DFT results

Calculations on CoNi<sub>4</sub>Si<sub>10</sub> (space group R-3m) ([0001] axis strained uniaxially by -1.5%) with GFN1-xTB (tight binding) yield an energy relative to the unstrained cell of 0.780 meV/atom and a uniaxial stress, positive in tension of -1.333 GPa.

Calculations on In2PSb (space group R-3m) (+1% biaxial strain in the (0001) plane) with LAK yield a density of states within about 0.2 eV of the Fermi level of 0.417 states/eV per atom and a mean Fermi velocity of 8.035 10⁵ m/s.

With GGA-PBE, we obtain for ordered In<sub>0.5</sub>Ga<sub>0.5</sub>S (space group P-3m1) (+1.5% biaxial strain in (0001), no Poisson relaxation) a theoretical band gap of 0.76 eV.

Calculations on InAlO3 (space group R3m) (-3% biaxial strain in the (11-20) plane) with AM05 yield a theoretical smallest direct gap of 2.424 eV.

With r²SCAN, we obtain for Ni2NH (space group P-4m2) (at 8 GPa) (remark: doubtful) a density of states within about 0.2 eV of the Fermi level of 0.168 states/eV per atom.

With r²SCAN, we obtain for In<sub>2</sub>GaSb<sub>3</sub> (space group Cc) (biaxial ε<sub>∥</sub> = -1%, (010) plane) a lattice constant a of 13.43 Å, a lattice constant b of 7.882 Å, a lattice constant c of 8.610 Å, a density of 5.658 g/cm³, a mean distance to the nearest neighbour of 2.704 Å and a shortest distance from Sb to its first shell of neighbours of 2.640 Å.

With PBEsol+D3, we obtain for CdZnF4 (space group Cmmm) (at 9 GPa) a lowest optical phonon at the zone centre (negative if imaginary) of -117.6 cm⁻¹.

With MACE-MPA-0+D3(BJ) (machine-learned potential), we obtain for TaIrTe<sub>4</sub> (space group Pmn2<sub>1</sub>) (biaxial ε<sub>∥</sub> = -1%, (001) plane) an energy relative to the unstrained cell of 2.178 meV/atom and a mean in-plane stress, positive in tension of -1.364 GPa.

With PET-OMAD-S (machine-learned potential), we obtain for ordered Ge<sub>1.5</sub>Si<sub>1.5</sub>N<sub>4</sub> (space group C2) (under +1.5% shear between [010] and [001]) an energy relative to the unstrained cell of 1.271 meV/atom and a shear stress of 2.593 GPa.

Calculations on TaO<sub>2</sub>H (space group P4/mmm) with SevenNet-l3i5 (machine-learned potential) yield a volume of 15.4 Å³/atom.

With DFT-LDA, we obtain for Zn<sub>2</sub>PF (space group P-6m2) a volume of 16.0 Å³/atom.

Calculations on ordered GaP<sub>0.25</sub>As<sub>0.75</sub> (space group Amm2) (biaxial ε<sub>∥</sub> = +3%, (001) plane) with PBEsol+SOC (remark: doubtful: the gap is so narrow that the bands may be inverted) yield a hole mass (harmonic mean over directions) of 0.048 m_e.